GaAs (F-43m) with F on 6.25% of the As sites (1.4×10²¹ cm⁻³), periodic array of neutral dopants, at the undoped r2SCAN lattice, a competing form, site symmetry 3m by DFT-r2SCAN (remark: not checked against measurements) -> ΔE with respect to the energetically preferred structure of site symmetry mm2 0.58 eV, mean bond distance between the fluorine atom and its first neighbours 2.424 Å, shortest nearest-neighbour bond length at the fluorine atom 2.248 Å, maximum nearest-neighbour distance of F 2.951 Å, displacement of the F atom from its ideal lattice site 0.94 Å